First-principles data

According to rev-vdW-DF2//r²SCAN+rVV10, CF2 on Ge(100)-(2×1) bearing an OH–H pair on every dimer in the same-side (non-alternating) arrangement along the row (coverage 0.78 per nm², reacted: CHOF2 (with OH from the surface, on Ge)) (remark: not checked against measurements; other products may be lower) has a ΔE_ads, reactive, from the gas phase (exothermic < 0) of -2.51 eV.
At the HSE06-D3//r²SCAN+rVV10 level, GaMe3 adsorbed on bare β-Ga2O3(010) (coverage 0.73 per nm², reacted: split into GaC2H6 (on O) and CH3 (on Ga), 1 Ga-C bond opened) (remark: not checked against measurements; the surface is metastable, as it has a lower form; other products may be lower) shows a ΔE_ads, reactive, from the gas phase (exothermic < 0) of -3.55 eV.
According to rev-vdW-DF2, Hf(OEt)4 adsorbed on Ru(0001), with a full layer of H in fcc hollows (coverage 0.63 per nm², reacted: HfC8H21O4 (with H from the surface, on Ru)) (remark: not checked against measurements; counts from the monomer, though the vapour can be largely dimers; other products may be lower) has a ΔE_ads, reactive, from the gas phase (exothermic < 0) of -0.88 eV.
At the rev-vdW-DF2//r²SCAN+rVV10 level, InMe3 adsorbed on Si(111), with one Cl on each top Si atom (coverage 0.87 per nm², reacted: split into InC2H6Cl (with Cl from the surface, unbound) and CH3 (on Si), 1 In-C bond opened) (remark: not checked against measurements; other products may be lower) shows a ΔE_ads, reactive, from the gas phase (exothermic < 0) of -1.42 eV.
At the rev-vdW-DF2 level, adsorption of CF3COOH on Ta-terminated θ-TaN(0001) (bare) (coverage 1.12 per nm², reacted: split into C2HOF3 (on Ta) and O (on Ta), 1 C-O bond opened) (remark: the same calculation in r2SCAN+rVV10 missed its lab check; the surface is metastable, as it has a lower form; other products may be lower) shows a ΔE_ads, reactive, from the gas phase (exothermic < 0) of -4.96 eV.
According to HSE06-D3//r²SCAN+rVV10, atomic Cl adsorbed on amorphous SiO2 with 4.1 Si-CH3 per nm² (coverage 0.69 per nm², reacted: on 1 Si, CH3 came loose from the slab, and in the surface 1 Si-C bond opened) (remark: not checked against measurements; one small patch, and a learned potential made the glass; other products may be lower) has a ΔE_ads, reactive, from the gas phase (exothermic < 0) of -1.15 eV.
At the r²SCAN+rVV10 level, acetylacetone (enol) adsorbed on bare rutile TiO2(110) (coverage 0.87 per nm², reacted: split into C5H7O2 (on Ti) and H (on O), 1 O-H bond opened) (remark: depends on the slab's thickness; other products may be lower) shows a ΔE_ads, reactive, from the gas phase (exothermic < 0) of -2.30 eV.
According to HSE06-D3//r²SCAN+rVV10, hexafluoroacetylacetone (enol) adsorbed on fluorinated monoclinic HfO2(001), with 7.6 bridging F per nm² (coverage 0.95 per nm², reacted: split into C5HO2F6 (on Hf) and H (on O), 1 O-H bond opened) (remark: not checked against measurements; one of several forms of this termination; the surface is metastable, as it has a lower form; other products may be lower) has a ΔE_ads, reactive, from the gas phase (exothermic < 0) of -1.46 eV.
According to r²SCAN+rVV10, PH3 adsorbed on bare Ti(0001) (coverage 0.84 per nm², reacted: split into P (on Ti) and 3 × H (on Ti), 3 P-H bonds opened) (remark: this method missed its lab check; the slab's magnetism is unchecked; the slab's magnetism is probably much exaggerated) has a ΔE_ads, reactive, from the gas phase (exothermic < 0) of -5.85 eV.
At the r²SCAN+rVV10 level, HCl adsorbed on TiN(111), with a full layer of NH in the places of the next N (coverage 1.08 per nm², reacted: split into Cl (unbound) and H (on N), 1 Cl-H bond opened) (remark: not checked against measurements; an idealized termination; other products may be lower) shows a ΔE_ads, reactive, from the gas phase (exothermic < 0) of -0.75 eV.
At the RPBE-D3//r²SCAN+rVV10 level, acetylacetone (enol) adsorbed on fluorinated bixbyite Y2O3(111), with 3.1 bridging F per nm² (coverage 0.52 per nm², reacted: split into C5H7O2 (on Y) and H (on O), 1 O-H bond opened) (remark: not checked against measurements; other products may be lower) shows a ΔE_ads, reactive, from the gas phase (exothermic < 0) of -2.24 eV.
According to r²SCAN+rVV10, PH3(ads) on clean W(110) (coverage 0.88 per nm², reacted: split into PH (on W) and 2 × H (on W), 2 P-H bonds opened) (remark: this method missed its lab check; other products may be lower) has a ΔE_ads, reactive, from the gas phase (exothermic < 0) of -4.47 eV.
According to ωB97M-V//r²SCAN+rVV10, GaMe3 adsorbed on fluorinated wurtzite ZnO(10-10), with 11.9 F per nm² (coverage 0.75 per nm², reacted: split into GaC2H6 (on F and O) and CH3 (on Zn), 1 Ga-C bond opened) (remark: not checked against measurements; the surface is metastable, as it has a lower form; other products may be lower) has a ΔE_ads, reactive, from the gas phase (exothermic < 0) of -1.48 eV.
According to rev-vdW-DF2, SO2(ads) on clean Mo(110) (coverage 0.89 per nm², reacted: split into 2 × O (on Mo) and S (on Mo), 2 S-O bonds opened) (remark: the same calculation in r2SCAN+rVV10 missed its lab check; other products may be lower) has a ΔE_ads, reactive, from the gas phase (exothermic < 0) of -8.54 eV.
According to RPBE-D3//r²SCAN+rVV10, NF3 on the bare (111) surface of bixbyite In2O3 (coverage 0.56 per nm², reacted: split into NO (with O from the surface, on O) and 3 × F (on In), 3 F-N bonds opened) (remark: not checked against measurements; other products may be lower) has a ΔE_ads, reactive, from the gas phase (exothermic < 0) of -5.56 eV.
According to ωB97M-V//r²SCAN+rVV10, MgCp2 adsorbed on Si0.5Ge0.5(100)-(2×1), with one Cl on each dimer atom (coverage 0.82 per nm², reacted: MgC10H10Cl (with Cl from the surface, on Cl and Si), 3 Mg-C and 1 C-H bonds opened and 1 C-H bond formed) (remark: not checked against measurements; one random arrangement of the alloy; other products may be lower) has a ΔE_ads, reactive, from the gas phase (exothermic < 0) of -0.83 eV.
According to vdW-DF2, HCl adsorbed on bare Nb(110) (coverage 0.81 per nm², reacted: split into Cl (on Nb) and H (on Nb), 1 Cl-H bond opened) (remark: the same calculation in r2SCAN+rVV10 missed its lab check; other products may be lower) has a ΔE_ads, reactive, from the gas phase (exothermic < 0) of -3.17 eV.
According to ωB97M-V//r²SCAN+rVV10, AlMe2Cl adsorbed on AlN(0001), with three F for every four top Al atoms (coverage 1.00 per nm², reacted: split into AlC2H6 (on Al and F) and Cl (on Al), 1 Al-Cl bond opened) (remark: not checked against measurements; the slab has an unscreened polarization field; counts from the monomer, though the vapour can be largely dimers; other products may be lower) has a ΔE_ads, reactive, from the gas phase (exothermic < 0) of -3.77 eV.
According to rev-vdW-DF2, GaMe3 adsorbed on bare NiAl(110) (coverage 1.08 per nm², reacted: split into GaC2H6 (on Ni) and CH3 (on Al and Ni), 1 Ga-C bond opened) (remark: the same calculation in r2SCAN+rVV10 missed its lab check) has a ΔE_ads, reactive, from the gas phase (exothermic < 0) of -1.09 eV.
At the r²SCAN+rVV10 level, GaCl3 adsorbed on bare NiSi(010), in the setting Pnma, whose b is the shortest axis (coverage 0.89 per nm², reacted: split into GaCl2 (on Ni and Si) and Cl (on Si), 1 Ga-Cl bond opened) (remark: not checked against measurements; the thin slab distorts; counts from the monomer, though the vapour can be largely dimers; the surface is metastable, as it has a lower form; other products may be lower) shows a ΔE_ads, reactive, from the gas phase (exothermic < 0) of -3.02 eV.
At the r²SCAN+rVV10 level, O2 adsorbed on bare β-Si3N4(0001) (coverage 0.67 per nm², reacted: split into O (on N and Si) and O (on Si), 1 O-O bond opened) (remark: not checked against measurements; the surface is metastable, as it has a lower form; other products may be lower) shows a ΔE_ads, reactive, from the gas phase (exothermic < 0) of -2.65 eV.
According to r²SCAN+rVV10, CoCp(CO)2 adsorbed on bare Rh(111) (coverage 1.01 per nm², reacted: split into CoC6H5O (on Rh) and CO (on Rh), 1 Co-C bond opened) (remark: this method missed its lab check; other products may be lower) has a ΔE_ads, reactive, from the gas phase (exothermic < 0) of -4.04 eV.
According to r²SCAN+rVV10, SiCl4 adsorbed on the clean C54 TiSi2(001) surface (coverage 0.64 per nm², reacted: split into SiCl3 (on Si and Ti) and Cl (on Ti), 1 Si-Cl bond opened) (remark: not checked against measurements; the thin slab distorts; the surface is metastable, as it has a lower form; other products may be lower) has a ΔE_ads, reactive, from the gas phase (exothermic < 0) of -2.83 eV.
According to r²SCAN+rVV10, Me3Al on the unpassivated Pt(111) surface (coverage 0.94 per nm², reacted: split into AlCH3 (on Pt) and 2 × CH3 (on Pt), 2 Al-C bonds opened) (remark: this method missed its lab check; counts from the monomer, though the vapour can be largely dimers; other products may be lower) has a ΔE_ads, reactive, from the gas phase (exothermic < 0) of -3.87 eV.